Simulation summary

Formula, Symmetry, Case, Method, Strain energy [meV atom⁻¹], Shear stress component [GPa]
Pb2ZrTiO6, Pmm2, +2.25% shear strain between [100] and [001], LDA, -0.641, 0.255